We ran vdW-DF2 on ScInN2 (C2/m) and found that its atomic volume is 13.2 Å³/atom.
When a sheet of gallium(II) selenide (GaSe) is calculated with PBEsol, the ionization potential is 5.53 eV.
We ran PET-OMat-S+D3(BJ) (machine-learned potential) on a sheet of Pt4SeS7 (P3m1) (3 layers) and found that its cleavage energy Ecl is 0.65 J/m^2.
When the (110) surface of Ti2SnN3Br (P4/mmm) (8.6 Å film) is calculated with PET-OMat-S (machine-learned potential), the surface energy γ is -0.31 J/m^2.
We ran PBEsol+D3(BJ) on the neutral P self-interstitial in GaAl5P6 (Pm) (24-atom supercell, referenced to the pure elements) (remark: doubtful: it includes the strain energy of another functional's geometry) and found that its ΔEf is 3.25 eV.
We ran LDA on a neutral Te monovacancy (site 1 of 3) in VMoSTe3 (P3m1) (periodic cell with 24 atoms) and found that its density of states N(E) averaged over approximately EF ± 0.4 eV is 0.460 states/eV per atom, its M_tot per cell is 0.001 μB and its largest single-site spin moment (m_max) is 0.000 μB.
We ran PBEsol on C on the N site (next to 2 Nb and 4 Ta) in Ta2NbN3 (Amm2) (1 of 15 replaced) and found that its density of states N(E) averaged over approximately EF ± 0.4 eV is 0.228 states/eV per atom.
We ran PBE on the (11-20) face of Cd3S2Se (P3m1) (6.4-Å-thick slab) and found that its mean nearest-neighbour distance is 2.534 Å, its film thickness t from the outermost nuclear positions is 4.774 Å and its shortest nearest-neighbor distance is 2.488 Å.
We ran r2SCAN on In2Ga2PSbAs2 (C2) (remark: doubtful: the gap is so narrow that the bands may be inverted) and found that its hole effective mass (harmonic mean over directions) is 0.045 m0.
When the (100) face of SiGe (Iba2) (H-capped slab of thickness 6.8 Å) is calculated with PBEsol, the surface energy referenced to the bulk and molecular H2 is 0.227 J/m^2.
When a neutral Cu monovacancy in fluorite-type Al2Cu (periodic cell with 24 atoms) is calculated with PBEsol, the mean radial shift ⟨Δr⟩ of the defect's first neighbours (negative if inward) is -0.029 Å and the largest atomic shift in the host crystal is 0.029 Å.
We ran PBEsol on Cd on the In site in indium(I) iodide (InI) (C2/c) (1 of 14 replaced) and found that its substitutional energy is 0.78 eV.